{"compound": "a-InGaZnO (In:Ga:Zn = 1:2:1)", "system": "Ga atom (bonded to 5 O; 3.74 Å from the defect) at interstitial H (charge +1; as a hydroxyl; nearest metals Zn at 2.5 Å, Zn at 2.5 Å, Zn at 2.5 Å, Ga at 3.2 Å and Ga at 3.2 Å)", "method": "r2SCAN meta-GGA", "remark": "such values missed their lab check; a learned potential made the glass", "quadrupole coupling C_Q of ⁷¹Ga [MHz]": 9.8, "field-gradient asymmetry η": 0.81}
{"compound": "pristine (001) facet of monoclinic-phase WO3", "system": "ordered monolayer of the sulfonic acid C12H26O3S (R-SO3H → RSO3* + H*, R = dodecyl, H* on a surface anion), coverage 1.84 molecules nm⁻², 1 per surface cell", "method": "rev-vdW-DF2", "remark": "not checked against measurements; protons moved, so the layer isn't quite the equation's product", "reaction energy per molecule (from the uncoated surface and the gas, negative if favourable) [eV]": -2.10, "reaction energy per area (from the uncoated surface and the gas, negative if favourable) [eV/nm²]": -3.9}
{"compound": "beta-Ga2O3", "space_group": "C2/m", "system": "As on O's site, threefold (two tetrahedral Ga neighbors) O site, charge -1, As relaxed off the site, no free-carrier scattering, 1e20 defects/cm³", "method": "PBEsol (partly with r²SCAN force constants) + T-matrix and Boltzmann transport", "remark": "the same calculation in r2SCAN missed its lab check on dopants that give free carriers; the defect's scattering is probably a little low", "mean phonon-defect scattering rate (1.5 THz) [ns⁻¹]": 8.5, "mean phonon-defect scattering rate (2 THz) [ns⁻¹]": 64, "mean phonon-defect scattering rate (3 THz) [ns⁻¹]": 120, "mean phonon-defect scattering rate (4 THz) [ns⁻¹]": 120, "mean phonon-defect scattering rate (6 THz) [ns⁻¹]": 110}
{"compound": "the gas-phase reaction Zr(OH)2 → Zr(OH) + OH", "method": "CCSD(T)//PBE0-D3(BJ)", "remark": "not checked against measurements; a ground state's spin is unsure", "bond dissociation enthalpy at 298 K [kJ/mol]": 526.3}
{"compound": "the gas-phase reaction ZnEt2(OMe2) → ZnEt2 + Me2O", "method": "r²SCAN-D4//PBE0-D3(BJ)", "remark": "not checked against measurements; a ligand is only loosely held", "bond dissociation enthalpy at 298 K [kJ/mol]": 26.8}
{"compound": "a-InGaZnO (In:Ga:Zn = 2:1:1)", "system": "O atom (neighbours Zn at 1.92 Å (which has 4 O), Zn at 1.95 Å (4 O), In at 2.15 Å (6 O), Ga at 2.19 Å (5 O); 3.09 Å from the defect) at an O vacancy holding one H (charge +1; as H on metal; the missing O was bonded to 1 Ga and 2 Zn; nearest metals Ga at 1.9 Å, Zn at 2.0 Å, Zn at 2.8 Å, Zn at 3.0 Å and Zn at 3.3 Å)", "method": "r2SCAN meta-GGA", "remark": "not checked against measurements; a learned potential made the glass; without the cell's charged background, about 0.2 eV higher per unit of positive charge; with the core hole its sign may differ", "initial-state O 1s binding-energy shift (relative to its element's mean in the defect-free film) [eV]": -0.27, "initial-state O 1s binding-energy shift (relative to the same atom without the defect) [eV]": 0.53}
{"compound": "star-C4 adsorbed on Al-terminated RuAl(100)", "system": "star-C4: three bare carbon atoms around a fourth", "method": "rev-vdW-DF2", "remark": "some starts fell apart, so it may be short-lived", "shortest bond from adsorbate C to surface Al [Å]": 1.87, "shortest bond from adsorbate C to surface Ru [Å]": 2.18, "longest C-C bond length within the adsorbate [Å]": 1.50}
{"compound": "In- and Ta-codoped o-ZrO2 (Pca2₁), In at 3.12% and Ta at 3.12% of the cation sublattice", "system": "fully relaxed, single Zr30InTaO64 SQS", "method": "DFT (PBEsol)", "remark": "not checked against measurements", "mean optical permittivity": 5.53}
{"compound": "O vacancy with added NH near the interface of amorphous Al2O3 on amorphous InGaZnO4", "system": "depth in a-Al2O3 = 2.0 Å, relative to interface 1", "method": "TASK", "remark": "one site in one model; shallow levels aren't counted; includes a wider rearrangement of the stack; a charge that is stable in HSE06 wasn't tried in r2SCAN", "stable charge with the Fermi level at the VBM of amorphous InGaZnO4 [e]": 3, "stable charge with the Fermi level at the CBM of amorphous InGaZnO4 [e]": 0.00}
{"compound": "the reaction AlCpI2* → AlCpI* + I* on Al-terminated Al3Ti(110)", "method": "harmonic transition-state theory on rev-vdW-DF2", "remark": "this method missed its lab check on barriers; no saddle was found on the path", "log10 of the forward rate constant in s⁻¹ (200 °C)": 12.8, "log10 of the forward rate constant in s⁻¹ (300 °C)": 12.9, "log10 of the forward rate constant in s⁻¹ (400 °C)": 13.1, "log10 of the backward rate constant in s⁻¹ (300 °C, per site at unit coverages)": 13.1, "log10 of the reaction probability per collision from the gas (300 °C)": 0.0}
{"compound": "zinc-blende GaP", "space_group": "F-43m", "system": "La on Ga's site, neutral, 1e20 defects/cm³", "method": "HSE06 (partly with r²SCAN force constants) + T-matrix and Boltzmann transport", "remark": "the same calculation in r2SCAN missed its lab check; from a small supercell, whose images affect the defect strongly", "reduction of the lattice thermal conductivity at 300 K [%]": 74, "added thermal resistivity at 300 K [m K/kW]": 25}
{"compound": "monoclinic HfO2", "system": "H-H pair (H_{i}–H_{i}), spin-polarized, total moment 1 μB at charge state -1 and 0 μB at charge state -2, not the lowest-energy structure but a metastable one at charge state -1", "method": "DD-r²SCAN + one-dimensional multiphonon theory with HSE06 coupling", "remark": "one charge is never the lowest (negative U); it has rearranged away from the named sites; the pair isn't bound at some charges; the carrier changes its orbital on the way; depends on where the coupling is taken; such values missed their lab check badly, and real capture can be far faster", "direct multiphonon capture cross-section at 300 K (electron capture at charge -1) [cm²]": 5.3e-22}
{"compound": "wurtzite-type AlN with beryllium substituted on 25% and silicon on 25% of the cation sites", "system": "no applied stress, one SQS realization with cell contents Al24Be12Si12N48, uniformly poled (one domain)", "method": "r2SCAN meta-GGA", "remark": "not checked against measurements", "elastic constant C11 [GPa]": 410, "elastic constant C12 [GPa]": 122, "elastic constant C13 [GPa]": 100, "elastic constant C33 [GPa]": 412, "elastic constant C44 [GPa]": 130}
{"compound": "interstitial H in amorphous In-Ga-Zn oxide (In:Ga:Zn = 2:3:1)", "system": "174-atom sample no. 3", "method": "HISS + transition-state theory with r²SCAN prefactors", "remark": "a learned potential made the glass; the activation energy is too high, to judge by measurements; the highest saddle's energy is only estimated", "log10 of the defect's diffusivity in cm²/s (charge +1, at 100 °C)": -17.8, "log10 of the defect's diffusivity in cm²/s (charge +1, at 200 °C)": -14.3, "log10 of the defect's diffusivity in cm²/s (charge +1, at 300 °C)": -12.0, "log10 of the defect's diffusivity in cm²/s (charge +1, at 400 °C)": -10.4}
{"compound": "the aqueous cleavage of the Si-H bond of Si(GeH3)(SiH3)2-H (a cluster model of SiGe) by OH⁻", "system": "3 further explicit waters, etchant at 1 mol/L, an alternative to the lowest path found, associative path", "method": "PBE0-D3(BJ)/SMD//B3LYP-D4", "remark": "this method missed its lab check", "Gibbs energy barrier at 25 °C (largest rise from the reactants or any minimum reached first) [kJ/mol]": 79.2}
{"compound": "Ru", "space_group": "No. 194", "system": "hop of a single Ti impurity into an adjacent Ru vacancy, d = 2.7 Å, Δ(x, y, z) = (1, 1, 0) in fractional coordinates", "method": "RPBE + a wind-force scattering model", "remark": "the same calculation in r2SCAN missed its lab check; its sign is often wrong in transition metals", "electron-wind coefficient K, the wind's effective charge times the resistivity (negative if pushed along the electron flow) (current along the jump) [μΩ cm]": 77}
{"compound": "CuI(110)", "system": "top Cu atom (originally bonded to 3 I) carrying 2 CO, in-plane supercell area: 1.52 nm2", "method": "r²SCAN+rVV10", "remark": "a state may be metastable; includes a rearrangement of the surface", "Bader charge of the Cu atom [e]": 0.56, "total Bader charge of the ligands [e]": -0.27, "outward displacement of the Cu atom [Å]": 1.19, "length of the Cu atom's shortest bond to the surface [Å]": 2.57, "number of the Cu atom's remaining bonds to the surface": 1}
{"compound": "ZrCl4 adsorption complex on fully NH-terminated TiN(111), the NH sitting in the following N layer positions", "system": "1.08 intact molecules per nm²", "method": "r²SCAN+rVV10", "remark": "not checked against measurements; an idealized termination", "adsorption energy (negative if bound) [eV]": -1.66}
{"compound": "interstitial C at the (011) twin boundary in MnP-type NiSi", "system": "one solute atom per 0.66 nm²", "method": "r2SCAN meta-GGA", "remark": "not checked against measurements", "Rice-Wang change in the work of separation per solute atom (negative if embrittling) (solute at its most stable site on either fracture surface) [eV]": -1.18, "change in the work of separation per area (solute at its most stable site on either fracture surface) [J/m²]": -0.28, "free-surface segregation energy from an interstitial site in bulk NiSi (negative if bound) (solute at its most stable site on either fracture surface) [eV]": -1.84}
{"compound": "RuCp2 adsorbed on amorphous SiO2 with 4.1 Si-CH3 per nm²", "system": "0.69 intact molecules per nm²", "method": "rev-vdW-DF2//r²SCAN+rVV10", "remark": "not checked against measurements; one small patch, and a learned potential made the glass", "adsorption energy (negative if bound) [eV]": -0.46}
{"compound": "oxidation of the Si-H bond in the SiGe cluster model Si(GeH3)3-H by aqueous peracetic acid", "system": "extra explicit H2O: 3, etchant: 1 mol/L, mechanism: one-step oxidation", "method": "ωB97M-V/SMD//B3LYP-D4", "remark": "this method missed its lab check; probably too high, as this functional overestimates saddles with a long O-O bond", "electronic energy of the transition state relative to the separated reactants (Si-O forms, H-O forms, Si-H breaks, O-O breaks and H transfer) [kJ/mol]": 93.2}
{"compound": "cyclo[CCH2CH2CH(O)CHCH2CH2CH](ads) + O(ads) → cyclo[CCH(O)CH2CH2CCHCH2CH2](ads) + OH(ads) on Rh(111)", "method": "harmonic transition-state theory on RPBE//rev-vdW-DF2", "log10 of the forward rate constant in s⁻¹ (200 °C, per site at unit coverages)": 1.5, "log10 of the forward rate constant in s⁻¹ (300 °C, per site at unit coverages)": 3.6, "log10 of the forward rate constant in s⁻¹ (400 °C, per site at unit coverages)": 5.1, "log10 of the backward rate constant in s⁻¹ (300 °C, per site at unit coverages)": 3.0}
{"compound": "one B atom filling a single Rh vacancy 4.3 Å beneath the Al/Rh-terminated (110) facet of RhAl", "method": "rev-vdW-DF2", "remark": "this method missed its lab check on pure metals", "substitution energy (B taken from gaseous BH3 minus 3/2 H2, Rh returned to solid Rh) [eV]": 3.40}
{"compound": "gas-phase reaction TeCl → Te + Cl", "method": "PBE0-D3(BJ)", "remark": "spin-orbit coupling is treated only roughly", "Te-Cl distance to the leaving ligand in the reactant [Å]": 2.310, "total Wiberg-Mayer bond order to the leaving ligand": 1.04, "relaxed force constant of the bond that breaks [N/m]": 254, "Bader charge on the leaving ligand in the reactant [e]": -0.44, "electronic dissociation energy to unrelaxed fragments [kJ/mol]": 277}